compound; symmetry; case; experiment; theory; net magnetic moment μ [Bohr magnetons per atom]
ferrite (Fe); -; started as bcc; saturation moment per atom = 2.221 μB (extrapolated to 0 K); GGA-PBE; 2.19
FeZrO3; #148; -; -; r²SCAN; 0.00
V3S4; C2/m; spins alternating (010) planes; -; GGA-PBE; 0.00
CrTiNbN3; P3m1; -; -; WC; 0.37
Co2Ge; #62; +2% biaxial strain in the (010) plane; -; GGA-PBEsol; 0.29
PbFe2TiO6; #146; on the lattice of PbFe2SnO6; -; GGA-PBE; 0.00
Ni2TiO4; #227; -; -; r²SCAN; 0.57
Pt3Ni3Al2; #47; -; -; DFT-LDA; 0.13